Computed values

According to r²SCAN+U, MnScO3 (P63cm) has an average Bader volume of Mn of 8.7 Å³, an average Bader volume of Sc of 8.4 Å³ and an average Bader volume of O of 12.6 Å³.

At the r2SCAN meta-GGA level, Tl2GaCrO6 (C2/m) shows a mean Bader effective charge QB of Tl of 1.59 e, a mean Bader effective charge QB of Ga of 2.01 e, a mean Bader effective charge QB of Cr of 1.89 e and a mean Bader effective charge QB of O of -1.18 e.

At the r2SCAN meta-GGA level, Sn3B3O7F (Pna21) shows an average electron effective mass of 2.10 m0.

At the r2SCAN meta-GGA level, Ni4CuGa3 (P4/mmm) shows a CIELAB lightness L* of 76, an a* value of 3, a CIE 1976 b* coordinate of 3 and a chroma C* of 4.

At the r2SCAN meta-GGA level, Y2Pd3PtAl4 (P-4m2) shows a (ρλ)_max (worst transport axis) of 18.6 ×10⁻¹⁶ Ω m².

At the r2SCAN meta-GGA level, Cr2Ni5Rh (Immm) shows a total magnetic moment per atom of 0.4 μB/atom.

According to r²SCAN+rVV10, ZrF4·3H2O (P-1) has a F 2p orbital occupancy per atom of 5.6 and a DOS-weighted average of E − E_VBM over occupied F 2p states of -2.12 eV.

At the r2SCAN meta-GGA level, Hf2PdCu (P4/mmm) shows a volume of 17 Å3/atom.